Calculations on SnZrHfS6 (P3m1) (biaxial ε∥ = -2%, (0001) plane) with PBE+D3(BJ) yield a strain normal to the (0001) plane of 0.961 %.

With PBE+D3(BJ), we obtain for ordered SnS1.5Se0.5 (P3m1) (biaxial ε∥ = +1%, (0001) plane) a strain normal to the (0001) plane of -0.862 %.

With PBEsol, we obtain for MnS (R-3m) (biaxial ε∥ = +0.8%, (0001) plane) a strain normal to the (0001) plane of -0.720 %.

With PBE+D3(BJ), we obtain for WTaSe4 (P-6m2) (biaxial ε∥ = +0.5%, (0001) plane) a strain normal to the (0001) plane of -0.320 %.